Simulation summary

According to DFT (r2SCAN), monoclinic Cu2LuO4 (C2/c) (300 K) has a phonon frequency below which 50% of the heat is carried of 60 1/cm and a phonon frequency below which 90% of the heat is carried of 149 1/cm.